Crystal & Symmetry & Method & Electron-phonon coupling parameter & Electronic mean free path at T = 300 K [nm] \\
\hline
fcc Ca & Fm-3m & DFT-r2SCAN & 0.124 & 24.59 \\